## W2C (space group P-31m), Co on C's site, the lowest of the inequivalent sites, rich limits set by the pure elements or spontaneous vacancies, ignoring other compounds
PBEsol on r²SCAN geometries results
remark: not checked against measurements
solution energy of Co under W-rich conditions, relative to bulk Co: 3.28 eV
solution energy of Co under C-rich conditions, relative to bulk Co: 3.49 eV

## CH3OH adsorbed on Mo(110) precovered with 6.2 Br per nm², 1.12 nm² cell
RPBE//rev-vdW-DF2 results
remark: the same calculation in rev-vdW-DF2 missed its lab check on clean surfaces
E_ads (negative if bound): -0.04 eV
adsorption energy difference from the bare surface (positive if weaker): 0.24 eV

## free-standing Hf0.5Zr0.5O2 slab (parent phase: tetragonal P42/nmc, orientation: (112), cation layers: 8), indexed on a 3.6 × 3.6 × 5.2 Å cell, Hf and Zr in alternate planes, with 4 H2O taken up on each face per 37 Å² cell
r²SCAN on r²SCAN+rVV10 geometries results
remark: not checked against measurements; it may have no barrier to the lower form; sensitive to the arrangement of H; only metastable
abs. face-to-face vacuum-level offset: 0.00 eV

## barium-doped HfO2 in the polar Pca2_1 phase, Ba on 3.12% of cation sites with compensating V_O on 1.56% of O sites, stress-free, one quasi-random Hf31BaO63 cell, single domain, axis 1 the long one and 3 along the polarization as counted from fluorite
DFT (r2SCAN) results
remark: not checked against measurements
C11: 362 GPa
C22: 378 GPa
C33: 383 GPa
C23: 122 GPa
C13: 103 GPa
C12: 133 GPa